First-principles data

Within HSE06, nitrogen substituting for oxygen (6-fold site) in Ca₆TaO₈ [I4/mmm, No. 139] (1 in 16) is found to have an energy of substitution of 2.44 eV.